Calculated properties

When a Zn atom (bonded to 3 O and 1 H; to 4 O without the defect; 1.89 Å from the defect) at an O vacancy holding one H (charge +1; as H on metal; the missing O was bonded to 1 In, 2 Ga and 1 Zn; nearest metals Ga at 2.0 Å, Ga at 2.0 Å, Zn at 2.1 Å, In at 2.4 Å and Zn at 3.7 Å) in amorphous InGaZnO4 of low density (5.24 g/cm³) is calculated with LAK on r2SCAN geometries (remark: such values missed their lab check; a learned potential made the glass; the structure isn't a minimum in HSE06), the C_Q (e²qQ/h) of ⁶⁷Zn is -33.7 MHz.